Computed values

[PET-OMat-S (machine-learned potential)] Pd7WAl16 [Fmmm], close pair: E_int of the pair (< 0 for attraction) = -0.328 eV
[r2SCAN meta-GGA] Ca3Sr2Ba2 [R-3m], neutral Ca-on-Ba antisite defect, 28-atom cell: largest displacement magnitude among host-lattice atoms = 0.121 angstrom